Simulation summary

At the DFT (r2SCAN) level, an Pb atom dissolved interstitially in amorphous InGaZnO₄ (EF halfway between the valence and conduction band edges) (remark: not checked against measurements; a learned potential made the glass) shows a most stable charge state of 2 e.
According to r2SCAN+rVV10, In_5 on single-layer MoS₂ (lowest-energy 2D structure, lying flat) (remark: the program warned about an electronic state) has a shortest In-In distance within the cluster of 2.96 Å, a shortest distance to a surface S atom of 2.79 Å, a net Bader charge on the cluster of 1.14 e, a net Hirshfeld spin moment on the cluster of 0.3 μB and an adhesion energy against the free cluster frozen in this shape (positive if bound) of 2.47 eV.
According to DFT (r2SCAN), ZrTi2O [Cmmm] (r2SCAN structure, axes c < a < b) has a mean Fermi velocity of 3.96 ×10⁵ m/s.
According to rev-vdW-DF2, NH₂ adsorbed on the (0001) face of ruthenium with an existing adlayer of 1.3 EtCp/nm² (surface cell area 1.59 nm²) (remark: this method missed its lab check on clean surfaces) has a formation energy (against NH3(g) and H2(g)) of -0.63 eV.
At the binary-encounter-Bethe (BEB) theory on Hartree-Fock orbitals with an ωB97M-V threshold level, gaseous Cu(dmap)2 (name: bis(1-dimethylamino-2-propoxo)copper) (remark: not checked against measurements; its ionization threshold is unsure; Hartree-Fock's electronic state may differ from DFT's) shows a total electron-impact ionization cross section at 50 eV of 31.1 Å², a total electron-impact ionization cross section at 70 eV of 34.1 Å², a total electron-impact ionization cross section at 100 eV of 34.2 Å², a total electron-impact ionization cross section at 200 eV of 28.6 Å², a total electron-impact ionization cross section at 500 eV of 17.6 Å² and a total electron-impact ionization cross section at 1000 eV of 10.9 Å².
At the r2SCAN+rVV10 level, a C atom (in a molecule with no bond to the surface; bonded to 2 C and S) of intact adsorbed PhSH on SiO₂(101) (α-cristobalite, single SiOH: 4.9 nm⁻²) (surface coverage 0.61 nm⁻²) shows a bond length C-C of 1.40 Å, a bond length C-S of 1.76 Å and a height above the adsorbate-free surface's top heavy atom of 2.1 Å.
At the DFT (r2SCAN) level, a Ga atom (bonded to 4 O; 2.76 Å from the defect) at an O vacancy holding one H (charge -1; as H on metal; the missing O was bonded to 3 Ga; nearest metals Ga at 1.7 Å, Ga at 1.9 Å, Ga at 2.3 Å, Ga at 3.4 Å and Ga at 3.6 Å) in glassy Ga₂O₃ (remark: not checked against measurements; a learned potential made the glass; metals trap two of the electrons, and in HSE06 such forms are almost never as stable as charge +1; without the cell's charged background, about 0.2 eV higher per unit of positive charge; with the core hole its sign may differ) shows an initial-state Ga 1s binding-energy shift (relative to its element's mean in the defect-free film) of 0.01 eV and an initial-state Ga 1s binding-energy shift (relative to the same atom without the defect) of 0.07 eV.
According to DFT (r2SCAN), an In atom (bonded to 6 O; 3.70 Å from the defect) at an O vacancy (charge +2; the missing O was bonded to 3 In and 1 Zn; nearest metals In at 2.1 Å, Zn at 2.2 Å, In at 2.4 Å, In at 2.9 Å and Ga at 3.0 Å) in glassy InGaZnO₄ (remark: not checked against measurements; a learned potential made the glass; without the cell's charged background, about 0.2 eV higher per unit of positive charge; with the core hole its sign may differ) has an initial-state In 1s binding-energy shift (relative to its element's mean in the defect-free film) of 0.01 eV and an initial-state In 1s binding-energy shift (relative to the same atom without the defect) of -0.02 eV.
At the r2SCAN+rVV10 level, EtSH adsorbed on bare θ-TaN(0001), ending in Ta (coverage 1.12 per nm², intact) (remark: this method missed its lab check; the surface is metastable, as it has a lower form; at best metastable, as a reacted form is lower in r2SCAN+rVV10) shows an adsorption energy (negative if bound) of -2.46 eV.
According to PBEsol on HSE06 geometries, the Si_Hf defect in baddeleyite-type HfO₂ (charge +1, spin 1/2, about C1 symmetry, nucleus: O with 1 Si at 1.79 Å and 2 Hf at 2.39 to 2.51 Å, 2.19 Å from the atom with the most spin) has an isotropic ¹⁷O hyperfine coupling a of -39.0 MHz, an axial ¹⁷O hyperfine coupling b (A∥ = a + 2b) of -63.1 MHz, a quadrupole coupling eQVzz/h of ¹⁷O of 6.56 MHz and a net spin on the atom (in its Voronoi cell) of 0.406 electrons.
According to r2SCAN+rVV10, graphene-supported Ni_3 cluster (lowest-energy isomer identified, without surface reaction) (remark: this method missed its lab check) has a binding energy per atom against isolated adatoms (positive if bound) of 1.06 eV, an energy to detach one atom as an isolated adatom of 1.83 eV, an energy per atom relative to the bulk metal of 2.60 eV and a binding energy per atom against free atoms (positive if bound) of 2.25 eV.
At the CCSD(T)//PBE0-D3(BJ) level, the gas-phase reaction Ir(C5Me5)(chd) + NH3 → Ir(NH2)(chd) + C5Me5H (chd: 1,3-cyclohexadiene) (remark: not checked against measurements) shows a reaction enthalpy at 298 K of 206.2 kJ/mol.